Computed values

Within r2SCAN meta-GGA, thorium nitride fluoride (ThNF) (R3̄m, #166) is found to have a formation energy of -3.1 eV per atom.
SnInO₃F (Amm2, #38) was studied in r²SCAN+rVV10 with independent particles and HSE06's gap, at 589 nm, where its birefringence at 589 nm, if that lies below the direct gap equals 0.107 and its refractive index at 589 nm, if that lies below the direct gap equals 1.90.
Pd₂LiH₂ (I4/mmm, #139) was studied in r2SCAN meta-GGA, where its logarithmic mean energy of the phonons that couple in r2SCAN equals 34.8 meV, its London penetration depth without defects in r2SCAN equals 44 nm, its coherence length without defects in r2SCAN equals 537 nm, its spread of the superconducting gap over the Fermi surface in r2SCAN equals 158 % and its product of λ and the phonons' mean square energy in r2SCAN equals 1841 meV².
Ti₂PbBaO₆ (R3m, #160) was studied in HSE06 hybrid DFT, where its calculated least direct gap equals 3.98 eV.